Calculated properties

Formula & Symmetry & System & Method & Remark & Result \\
\hline
Ga2B2N3P & P3m1 & on the lattice of Al2B2N3P & PBE+D3(BJ) & - & nearest-neighbor distance averaged over all atoms 1.891 angstrom; average distance from the Ga site to its first coordination shell 2.519 angstrom \\
bayerite (H3AlO3) & - & -3% biaxial strain in the (100) plane, other dimensions held & PBE+D3(BJ) & - & nearest-neighbor distance averaged over all atoms 1.110 angstrom; shortest O–neighbor distance in the first coordination shell 0.982 angstrom; maximum first-shell bond length around oxygen 0.993 angstrom \\
BiSb3Se3Te3 & - & sheet, +3% uniaxial strain in its plane, at right angles to a shortest lattice vector, other dimensions held & DFT-PBEsol & - & nearest-neighbor distance averaged over all atoms 2.863 angstrom; thickness between the outermost atoms 7.228 angstrom; shortest Se–neighbor distance in the first coordination shell 2.708 angstrom; maximum first-shell bond length around selenium 2.935 angstrom \\
SnSSe & - & sheet & DFT-PBEsol & - & nearest-neighbor distance averaged over all atoms 2.626 angstrom; thickness between the outermost atoms 3.063 angstrom; unit-cell parameter a 3.725 angstrom; average Sn-site bond length (6 nearest neighbors) 2.641 angstrom \\
Ta3NbS8 & Pmm2, orthorhombic & +1% biaxial strain in the (010) plane, other dimensions held & PBE+D3(BJ) & - & nearest-neighbor distance averaged over all atoms 2.471 angstrom; shortest Ta–neighbor distance in the first coordination shell 2.460 angstrom; maximum first-shell bond length around tantalum 2.483 angstrom \\
CaCd2AsBi & P3m1, trigonal & on the lattice of CaMg2AsBi & DFT-PBEsol & - & nearest-neighbor distance averaged over all atoms 2.844 angstrom; average distance from the Cd site to its first coordination shell 2.940 angstrom \\
Mg3In & Pm-3m, cubic & on the lattice of Ag3In & DFT-PBEsol & - & nearest-neighbor distance averaged over all atoms 2.927 angstrom; average Mg-site bond length (12 nearest neighbors) 2.927 angstrom \\
chalcopyrite magnesium silicon nitride & I-42d, tetragonal & +1% uniaxial strain along [001], other dimensions held & DFT-PBEsol & - & nearest-neighbor distance averaged over all atoms 1.844 angstrom; shortest Mg–neighbor distance in the first coordination shell 2.104 angstrom; maximum first-shell bond length around magnesium 2.104 angstrom \\
FePtNi4 & P3m1 & +1% biaxial strain in the (0001) plane, other dimensions held & DFT-PBEsol & - & nearest-neighbor distance averaged over all atoms 2.474 angstrom; shortest Ni–neighbor distance in the first coordination shell 2.440 angstrom; maximum first-shell bond length around nickel 2.675 angstrom \\
Li2PtCd & F-43m, cubic & on the lattice of Li2PtGa & DFT-PBE & - & nearest-neighbor distance averaged over all atoms 2.629 angstrom; average Cd-site bond length (8 nearest neighbors) 2.629 angstrom \\
RhFe4 & R-3m & - & DFT-PBEsol & doubtful & nearest-neighbor distance averaged over all atoms 2.490 angstrom; unit-cell parameter c 30.18 angstrom \\
ZrSSe & - & sheet & DFT (LDA) & - & nearest-neighbor distance averaged over all atoms 2.574 angstrom; thickness between the outermost atoms 3.014 angstrom; unit-cell parameter a 3.660 angstrom; average Zr-site bond length (6 nearest neighbors) 2.597 angstrom \\